DFT results

compound & symmetry & method & result \\
\hline
Br₆InKMg & P3̄1c, no. 163 & r2SCAN+rVV10 & DOS effective mass m_d* of the conduction band 0.77 m0; effective density of states for electrons at T = 300 K 1.7e+19 cm⁻³; energy offset of the second conduction band from the first 0.09 eV; effective mass (holes) 4.2 m0; valence band DOS mass 11 m0; valence band effective density of states N_v at 300 K 9.4e+20 cm⁻³ \\
CoCrF₆ & P1̄, no. 2 & r2SCAN+U & formation energy -2.6 eV per atom \\
MnPd₆Sb₂ & C2/m, no. 12 & r2SCAN & EFG tensor eigenvalue V_zz for Mn 3.74 ×10²¹ V/m²; manganese electric field gradient (EFG) asymmetry parameter 0.53; size of the Mn NMR quadrupolar coupling C_Q 29.8 MHz; highest-frequency Mn NQR line 8.53 MHz; EFG tensor eigenvalue V_zz for Sb -3.92 ×10²¹ V/m²; antimony electric field gradient (EFG) asymmetry parameter 0.56 \\
Cl₈CsUZn₂ & R3̄, no. 148 & HSE06 & theoretical band-gap energy 3.2 eV \\